Calculated properties

According to PET-OMAD-S (machine-learned potential), Hf3InN4 (Pm-3m) has a bulk modulus of 229 GPa.

According to GGA-PBEsol, Co2Pt3PdSi3 (Amm2) (+1.5% [100] uniaxial strain) has a calculated band gap of 0.00 eV.

At the GGA-PBE level, yttrium monoaluminate (YAlO3) (R32) (+2.4% [1-100] uniaxial strain) shows a calculated smallest direct gap of 4.186 eV.

According to LDA, Mg2Bi (P6/mmm) has a volume of 25.1 Å³ per atom.